Simulation summary

Compound, Space group, Case, Method, Result
dihafnium sulfide, #164, -, LDA, DOS within ~0.2 eV of E_F 0.283 states/eV per atom; average v_F 4.672 10⁵ m/s
Zr4MgSn, #97, lattice parameters set to Zr4AlSn values, r²SCAN, "DOS within ~0.2 eV of E_F 0.888 states/eV per atom; isotropically averaged Drude plasma energy 2.639 eV; unscreened plasma energy in the basal plane 2.317 eV; bare c-axis plasma frequency ω_p,c 3.187 eV; direction-averaged resistivity scaling figure of merit (ρ_0λ) 20.77 10⁻¹⁶ Ω m²; ρλ perpendicular to the c-axis 26.37 10⁻¹⁶ Ω m²"
Zr2SSeTe2, #156, "+1% uniaxial deformation along [11-20], cell otherwise fixed", vdW-DF3-opt2, DOS within ~0.2 eV of E_F 0.246 states/eV per atom; E_strain 0.654 meV/atom; uniaxial normal stress (compression negative) 0.869 GPa
La2PtAuZn4, Amm2, -, MS0, DOS within ~0.2 eV of E_F 0.540 states/eV per atom
Mg2MoPt3, #123, -, mBEEF, DOS within ~0.2 eV of E_F 0.392 states/eV per atom
TiIrCuAl, #216, -, HSE, DOS within ~0.2 eV of E_F 0.648 states/eV per atom; average v_F 3.688 10⁵ m/s
Mg7In, #225, -, SOGGA, DOS within ~0.2 eV of E_F 0.424 states/eV per atom
YTi2N3, #139, at p = 3 GPa, HSE, DOS within ~0.2 eV of E_F 0.279 states/eV per atom
TaReSi, #189, -, LDA, DOS within ~0.2 eV of E_F 0.658 states/eV per atom
Mg5PdIn, #123, -, GGA-PBEsol, DOS within ~0.2 eV of E_F 0.336 states/eV per atom
Sc3Sn, #194, lattice parameters set to Ti3Sn values, GGA-PBEsol, DOS within ~0.2 eV of E_F 1.535 states/eV per atom
Sc2PtGa3, #156, -, LDA, DOS within ~0.2 eV of E_F 0.552 states/eV per atom
IrPtSi2, #31, -, sX-LDA, DOS within ~0.2 eV of E_F 0.114 states/eV per atom
MnRh2Si, #225, -, GGA-PBEsol, DOS within ~0.2 eV of E_F 0.512 states/eV per atom; average v_F 3.834 10⁵ m/s; spin polarisation near the Fermi level 1.03 %; max. atomic spin moment m_s 3.634 μ_B
Pt5GaP, #123, -, HSEsol, DOS within ~0.2 eV of E_F 0.104 states/eV per atom
Nb2Se, #129, -, LDA, DOS within ~0.2 eV of E_F 0.635 states/eV per atom